| Crystal | Symmetry | Case | Functional | Calculated E_gap [eV] |
|---|---|---|---|---|
| LaBi2Te4I | R3m | - | HSE06 | 1.37 |
| InTaS3 | Pnma | - | HSE06 | 0.24 |
| dipotassium triselenide (K2Se3) | Cmc21 | - | DD-r2SCANH with spin-orbit coupling | 1.89 |
| NaAsTe2 | I41md | - | r2SCAN | 1.20 |
| PtSnO4 | P2/m | - | HSE06 | 2.59 |
| rubidium dimolybdate (Rb2Mo2O7) | P-3m1 | - | HSE06 | 5.52 |
| ZnGa3ON3 | P3m1 | - | HSE06 | 2.67 |
| TiSnS3 | Pnma | - | TASK | 0.54 |
| Ag2Zn2SiO5 | C2 | - | HSE06 | 1.87 |
| Li3Ti4PdPt3In3Sn | Cm | start: r²SCAN | GW (G0W0@r2SCAN) | 0.95 |
| LiTl2CrF6 | Fm-3m | - | HSE06 | 4.49 |
| MgAl3NOF12 | P1 | - | HSE06 | 3.89 |